Calculated properties

At the DFT-PBEsol level, As4 Mn1 Rh3 (space group Pm) shows a mean atomic volume of 14.8 Å^3/atom.